First-principles data

Q: What does CCSD(T)-corrected RPA+rSE//r²SCAN+rVV10 give for H₂S adsorbed on α-cristobalite SiO₂(101) with 4.9 F per nm² (0.61 intact molecules per nm²) (remark: not checked against measurements)?
A: The adsorption energy (negative if bound) is -0.21 eV.

Task: estimate the RPBE-D3//r²SCAN+rVV10 result for AlHMe2 adsorbed on hydroxylated monoclinic HfO2(-111), with 2.3 terminal OH and 2.3 bridging OH per nm² (0.76 intact molecules per nm²) (remark: not checked against measurements; counts from the monomer, though the vapour can be largely dimers; a bond of the surface opens).
Answer: adsorption energy (negative if bound) -2.06 eV

Task: estimate the RPA+rSE@PBEsol//r²SCAN+rVV10 result for InMe3 adsorbed on Si(100)-(2×1), with one OH and one H on each dimer, and every OH on the same side of the row (coverage 0.85 per nm², intact) (remark: not checked against measurements).
Answer: adsorption energy (negative if bound) -0.90 eV

Task: estimate the ωB97M-V//r²SCAN+rVV10 result for AlI₃ adsorbed on the hydroxylated α-Al₂O₃ (0001) surface (15.3 bridging OH nm⁻²) (0.73 intact molecules per nm²) (remark: not checked against measurements; counts from the monomer, though the vapour can be largely dimers).
Answer: adsorption energy (negative if bound) -3.14 eV